First-principles data

r²SCAN+rVV10 gives CdTe(110)/BaO(100) a separation work of 0.458 J m-2, a shortest nearest-neighbour distance across the interface of 2.18 Å and a dipole-induced potential shift at the interface of 2.02 eV.
r2SCAN gives Ba6SbP3 in I-42d, #122 an incompressibility of 27 GPa.